DFT results

TM predicts that AlRu$_{3}$IrTa$_{3}$ (I4mm) (remark: doubtful: the cell and its end members may not have kept one structure) has an energy of mixing from Ta3Ru4Al and Ta3Ir4Al in the P4/mmm structure of 33.73 meV/atom.